First-principles data

When WFePt2 [P4/mmm, #123] is calculated with PBEsol, the unit-cell edge length a is 2.717 Å, the unit-cell edge length c is 7.735 Å, the calculated density is 18.32 g/cm^3, the mean nearest-neighbour distance is 2.693 Å and the average distance d_avg from W to the 12 nearest atoms is 2.750 Å.